DFT results

* Ga1 La1 Se2 (Pmc2₁): DFT (PBEsol) mean atomic volume 23.9 Å3/atom
* Br4 Cs2 F2 Se1 (I4/mmm): r2SCAN meta-GGA theoretical energy gap 2.17 eV
* At1 H2 Na3 (I4/mmm), -2% (001) biaxial strain: r2SCAN meta-GGA a 4.492 Å, unit-cell edge length c 12.15 Å, density 3.807 g/cm³, mean nearest-neighbor separation 2.480 Å, shortest At nearest-neighbour distance 3.176 Å, distance from At to its farthest first-shell neighbor 3.176 Å
* Mg1 O4 S1 (Pmn2₁): HSE06 hybrid DFT (remark: doubtful: it includes the strain energy of another functional's geometry) ΔE relative to Cmcm 32.88 meV atom⁻¹
* Li2SrSnSe4 (I-42m): DFT (PBEsol) static relative permittivity 11.9
* Ag2InScO4 (P-3m1): r2SCAN meta-GGA theoretical smallest direct gap 2.030 eV
* Ag1 Mg1 Sb1 (P6₃mc): HSE06 hybrid DFT (remark: doubtful: it includes the strain energy of another functional's geometry) ΔEf -0.25 eV atom⁻¹
* Rb1 Rh1 S2 (R3̄m): DFT (PBEsol) mean atomic volume 20.4 Å3/atom